{"compound": "intermetallic Fe₄RuCo₄Ni", "space_group": "Pm, #6", "method": "TM", "remark": "doubtful: it includes the strain energy of another functional's geometry", "ΔH_mix relative to Fe₅Co₄Ni (P4/m) and Ru₅Co₄Ni (P4/m) [meV per atom]": 24.62}
{"compound": "intermetallic FeRu₄Co₄Ni", "space_group": "P4/m, #83", "method": "PBEsol+SOC", "remark": "doubtful: the cell and its end members may not have kept one structure", "ΔH_mix relative to Fe₅Co₄Ni (P4/m) and Ru₅Co₄Ni (P4/m) [meV per atom]": 88.85}
{"compound": "intermetallic Fe₂Ru₃Co₄Ni", "space_group": "Pm, #6", "method": "PBEsol+SOC", "remark": "doubtful: the cell and its end members may not have kept one structure", "ΔH_mix relative to Fe₅Co₄Ni (P4/m) and Ru₅Co₄Ni (P4/m) [meV per atom]": 65.29}